Computed values

SrCaWO5 in P2_12_12_1, orthorhombic was studied in DFT (r2SCAN), where its net magnetic moment μ equals 0.00 Bohr magnetons per atom.
LaSc3InN5 in R3m was studied in DFT (r2SCAN), where its formation energy from the elements equals -1.48 eV atom⁻¹.